{"compound": "zinc on the silicon site near the interface of a-SiO2 on a-InGaZnO4", "system": "2.3 Å into the amorphous SiO2 from interface 1, at a site bonded to 4 O", "method": "HSE06", "remark": "one site in one model; this method missed its lab check", "isotropic part of the 17O hyperfine tensor at the atom with the largest spin, charge state -1 [MHz]": -44.8}
{"compound": "monoclinic gallium oxide", "system": "Os at the Ga position (Os_Ga), charge +2, spin 3/2, on the Ga site with 6 O at a mean 2.00 Å, about Cs symmetry, nucleus: Ga with 4 O at 1.82 to 1.92 Å, 3.39 Å from the atom with the most spin", "method": "DD-PBE0 on HSE06 geometries", "C_Q(⁶⁹Ga) [MHz]": 27.3, "spin density integrated over the atom's Voronoi cell [electrons]": 0.005}
{"compound": "first transition structure for solution-phase (water) oxidation of the Si–Ge linkage of Si(GeH3)(OH)2–GeH3, a cluster model of SiGe, by H2O2", "system": "2 further explicit waters, etchant at 1 mol/L, multistep oxidation; at this point: Si-O forms and 2 H transfers", "method": "B3LYP-D4/C-PCM", "Si(central)–Ge(leaving) bond length [Å]": 2.405, "abs(ν_imag) [1/cm]": 227, "forming Si–O bond distance [Å]": 1.937, "entering group–reaction centre–leaving group angle [°]": 90}
{"compound": "α-cristobalite SiO2(101) surface with 4.9 single silanol groups per nm²", "system": "band of the O-H stretch of weakly hydrogen-bonded OH bonded to Si (the higher in wavenumber of 2 such; one mode per cell) at the reacting site after the step O-H* + RuCpEt(CO)2 → O-Ru(C5H5)(CO)2* + C2H6, 1.6 nm² cell", "method": "PBEsol", "remark": "the product may have lower forms", "mean bond distance of the stretching bonds [Å]": 0.973}
{"compound": "AlH2Br on aluminum-terminated D0₂₃-structured ZrAl3(110)", "method": "detailed balance with unit sticking on optB88-vdW//rev-vdW-DF2", "remark": "the same calculation in rev-vdW-DF2 missed its lab check on binding energies", "log10 of the desorption rate constant in s⁻¹ at 200 °C": -5.0, "log10 of the desorption rate constant in s⁻¹ at 300 °C": -1.2, "log10 of the desorption rate constant in s⁻¹ at 400 °C": 1.5}
{"compound": "α-alumina", "space_group": "R-3c", "system": "Li at the Al position (Li_Al), net spin 1 μB at charge +1 and 0 μB at charge 0", "method": "HISS", "remark": "such barriers missed their lab check, and real ones can be far lower", "classical thermal barrier for hole capture from the 1D configuration-coordinate model, starting charge state 0 [eV]": 0.01, "Marcus-theory energy barrier to hole capture, initial charge 0 [eV]": 0.02}
{"compound": "the reaction SiH4* → SiH3* + H* on Rh(111) precovered with 2.5 Me-amd per nm²", "system": "1.57 nm² cell, Me-amd: N,N'-dimethylacetamidinate", "method": "RPBE//rev-vdW-DF2", "remark": "it may split as it lands; the path may rise further; only an estimate, as no saddle converged", "forward activation barrier from the adsorbed reactant [eV]": 0.55}
{"compound": "gas-phase dissociative ionization e⁻ + Co(NH2)(iPr-amd) → Co(iPr-amd) + NH2⁺ + 2 e⁻", "system": "iPr-amd: N,N'-diisopropylacetamidinato", "method": "ωB97M-V//ωB97X-D3(BJ)", "remark": "not checked against measurements", "minimum energy thermochemically required for the reaction at 0 K [eV]": 14.76}
{"compound": "rutile SnO2(110), hydroxylated with 4.7 terminal OH/nm² and 4.7 bridging OH/nm²", "system": "reaction O-Ga(NMe2)2* + H2O → O-Ga(NMe2)(OH)* + HNMe2 (co-reactant's ligand exchange; following O-H* + Ga(NMe2)3 → O-Ga(NMe2)2* + HNMe2; the grafted Ga is bonded to one O and one OH of the surface), 1.29 nm² cell", "method": "r2SCAN+rVV10", "remark": "other bonds change too; sensitive to the slab's thickness; the reference surface relaxed to a lower form; the starting surface has a lower form; the surface rearranged as it relaxed", "ΔE_ZPE of the TS with respect to the separated reactants [eV]": -0.08, "difference in zero-point energy between the separated products and the separated reactants (products minus reactants) [eV]": -0.01}
{"compound": "a-HfO2 on a-SiO2", "system": "added O atom (bonded to 4 Hf at 2.13 to 2.39 Å; 1.7 Å into the amorphous HfO2 from the interface) at interstitial O (charge +2; 1.8 Å into the amorphous HfO2 from the interface) in a stack", "method": "PBEsol ΔSCF on HSE06 geometries", "remark": "atoms' shifts narrowly missed their lab check; one small model of the interface; includes a wider rearrangement of the stack; atoms move off their sites", "O 1s XPS peak shift toward higher binding energy from the average position inside the amorphous HfO2 before the defect is introduced [eV]": 0.76, "O 1s initial-state shift with respect to the average binding energy in the interior of the amorphous HfO2 without the defect [eV]": 0.78, "core-hole screening part of the oxygen 1s XPS peak shift from the mean position inside the defect-free amorphous HfO2 layer [eV]": -0.02}
{"compound": "2H-aluminum nitride", "system": "Hf–Si defect pair (Hf_Al–Si_Al), charge -1, spin 1/2, about Cs symmetry, nucleus: Al with 4 N at 1.86 to 1.89 Å, 3.36 Å from the atom with the most spin, mean of 2 alike", "method": "HSE06", "remark": "the isotropic part lacks core polarization", "aluminum-27 A-tensor principal value closest to zero [MHz]": 23.5, "intermediate-magnitude principal component of A(²⁷Al) [MHz]": 23.9, "principal ²⁷Al hyperfine coupling of largest magnitude [MHz]": 27.9}
{"compound": "a-InGaO (In:Ga = 1:5)", "system": "In atom (bonded to 6 O; 4.00 Å from the defect) at an O vacancy holding one H (charge +1; as H on metal; the missing O was bonded to 1 In and 2 Ga; nearest metals Ga at 2.0 Å, In at 2.1 Å, Ga at 3.0 Å, Ga at 3.1 Å and Ga at 3.6 Å)", "method": "r2SCAN", "remark": "such values missed their lab check, which had only other elements; a learned potential made the glass", "C_Q (e²qQ/h) of ¹¹⁵In [MHz]": 189, "asymmetry parameter η of the electric field gradient tensor": 0.67}
{"compound": "a C vacancy near the interface of SiO2 on the polar faces of 4H-SiC (model 3)", "system": "0.7 Å into the 4H-SiC from interface 2, the C face, (000-1), of 4H-SiC against SiO2, at a site bonded to 4 Si", "method": "HSE06", "remark": "one site in one model; a metastable level; this method missed its lab check", "optical transition level for charge -1 → -2 above E_V of 4H-SiC [eV]": 3.64, "reorganisation energy released in charge state -2 after vertical charge transition from -1 [eV]": 0.61, "optical transition level for charge -2 → -1 above E_V of 4H-SiC [eV]": 2.42, "reorganisation energy released in charge state -1 after vertical charge transition from -2 [eV]": 0.60, "mass-weighted atomic displacement on charge capture or emission, ΔQ (-1/-2) [amu^½ Å]": 2.3}
{"compound": "gaseous Rh(CO)(PF3)", "system": "name: carbonyl(trifluorophosphine)rhodium", "method": "G0W0@ωB97X-D3(BJ)//ωB97X-D3(BJ)", "remark": "not checked against measurements", "binding energy of occupied level 7, counted from the highest, with levels of like energy grouped [eV]": 13.3, "binding energy of occupied level 8, counted from the highest, with levels of like energy grouped [eV]": 13.8, "binding energy of occupied level 9, counted from the highest, with levels of like energy grouped [eV]": 15.5, "binding energy of occupied level 10, counted from the highest, with levels of like energy grouped [eV]": 15.7, "binding energy of occupied level 11, counted from the highest, with levels of like energy grouped [eV]": 15.9, "binding energy of occupied level 12, counted from the highest, with levels of like energy grouped [eV]": 16.0}
{"compound": "attack of water on silicon (modeled by the Si(SiH3)F2-H cluster), aided by NH3(aq), with rupture of the Si–H bond", "system": "3 further explicit waters, etchant at 1 mol/L, associative path", "method": "ωB97M-V/C-PCM//B3LYP-D4", "remark": "this method missed its lab check; the change with temperature is unreliable", "log10 of the Eyring rate constant per bond (s⁻¹) at 80 °C and 1 M etchant": 4.4}
{"compound": "(2×1)-reconstructed Ge(100) surface with each dimer capped by one SH and one H and all SH on the same side of the row", "system": "band of the umbrella of CH3 bonded to N (6 modes per cell) at the reacting site after the step S-H* + Hf(NMe2)4 → S-Hf(NMe2)3* + HNMe2, 1.3 nm² cell", "method": "PBEsol", "remark": "the product may have lower forms", "intensity-weighted average harmonic wavenumber [1/cm]": 1386}
{"compound": "Co(0001) (clean surface)", "system": "surface Co atom (bonded to 9 Co, and to 2 C and Ru of the adsorbate; 0.1 Å above the adsorbate-free surface's top heavy atom) beside intact adsorbed (benzene)(1,3-cyclohexadiene)ruthenium, coverage 1.19 per nm²", "method": "r2SCAN+rVV10", "remark": "partly dissociated, with a bond stretched by over 18%", "length of the shortest cobalt–cobalt bond [Å]": 2.47, "largest bonded Co–Co distance [Å]": 2.49, "bond length between surface Co and adsorbate C [Å]": 2.03, "bond length between surface Co and adsorbate Ru [Å]": 2.88}
{"compound": "ordered Hf0.5Zr0.5O2", "space_group": "Pc", "system": "Rh at the Hf position (Rh_Hf), net spin 0 μB at charge -1 and 1 μB at charge -2", "method": "r2SCAN", "remark": "the host also self-traps holes; such values missed their lab check", "PL band width W(0 K) for hole capture by the -2 state [eV]": 0.51}
{"compound": "wurtzite InN", "space_group": "P63mc", "system": "As on N's site, neutral, averaged over directions", "method": "PBEsol (partly with r2SCAN force constants) + T-matrix and Boltzmann transport", "remark": "the same calculation in r2SCAN missed its lab check; the host's gap nearly or wholly closes in this functional", "defect concentration n_d that lowers κ_L by 10% at 300 K [cm⁻³]": 4.8e+18, "defect concentration n_d that lowers κ_L by 50% at 300 K [cm⁻³]": 8.6e+19}
{"compound": "4H-silicon carbide", "system": "Be–Ti defect pair (Be_Si–Ti_Si), 4H polytype, charge 0, spin 1, on the hexagonal site of Si and the quasi-cubic site of Si, about Cs symmetry, nucleus: Si with 4 C at 1.86 to 1.90 Å, 1.86 Å from the atom with the most spin, mean of 2 alike", "method": "HSE06", "spin density integrated over the atom's Voronoi cell [electrons]": -0.001, "atomic s spin population ρ_s (PAW sphere) [electrons]": -0.003, "PAW-sphere p spin population of the atom [electrons]": -0.006, "d-projected spin magnetization within the atom's PAW sphere [electrons]": 0.007}
{"compound": "reactant complex (RC) for the ligand-exchange reaction TaF5 + SiCl(CH3)3 → TaClF4 + SiF(CH3)3 in the gas phase", "system": "singlet", "method": "PBE0-D3(BJ)//ωB97X-D3(BJ)", "remark": "not checked against measurements", "enthalpy relative to the separated reactants at 298 K [kJ/mol]": -46.2}
{"compound": "hydroxylated monoclinic HfO2(-111), with 2.3 terminal OH, 2.3 bridging OH and 2.3 H2O per nm²", "system": "C atom (bonded to H and 2 O) of intact adsorbed HCOOH, coverage 0.76 per nm²", "method": "HSE06 ΔSCF on r2SCAN+rVV10 geometries", "remark": "its lab check passed, but had no case like this; at best metastable, as a reacted form is lower; less sure, as electrons probably drifted into a level that the hole pulls down", "E_B(C 1s) (adsorbate-free surface E_vac = 0, calibrated to one experimental line) [eV]": 294.41}
{"compound": "unmodified aluminum (111)", "system": "ordered monolayer of the phosphonic acid C12H27O3P (R-PO(OH)2 → RPO3H* + ½ H2, R = dodecyl), 3.63 molecules per nm², 1 per cell", "method": "optB88-vdW on rev-vdW-DF2 geometries", "remark": "not checked against measurements; a thicker slab binds a little more weakly", "SAM formation energy per molecule vs the unfunctionalized surface and gas-phase precursor (negative if exothermic) [eV]": -4.02}
{"compound": "niobium boride (Nb3B4)", "space_group": "Immm", "system": "averaged over orientations, single crystal with fully diffuse surfaces", "method": "r2SCAN + a Boltzmann size-effect model", "remark": "not checked against measurements; its bulk resistivity comes from a calculation that missed its lab check", "electrical resistivity as a 5 nm thin film at 295 K [micro-ohm cm]": 19.8, "electrical resistivity as a 10 nm thin film at 295 K [micro-ohm cm]": 14.9, "electrical resistivity as a 20 nm thin film at 295 K [micro-ohm cm]": 12.3, "electrical resistivity as a 50 nm thin film at 295 K [micro-ohm cm]": 10.7}